DFT results

Mo(110) with 3.6 F/nm² on the terrace, etch step *MoF3 + *F → MoF4(g) (the Mo is an adatom, and takes F from the terrace), in-plane supercell area: 1.12 nm2 | rev-vdW-DF2//r2SCAN+rVV10 (remark: not checked against measurements; a structure isn't fully relaxed) | reaction energy excluding product desorption 0.14 eV | energy change to the adsorbed product in its lowest-energy binding mode found -0.35 eV
conversion of adsorbed CH3NCCH2 and adsorbed oxygen into adsorbed CH3NCCH and adsorbed OH on Ru(10-11) | optB88-vdW//rev-vdW-DF2 (remark: not checked against measurements) | energy of reaction with all species adsorbed separately 0.42 eV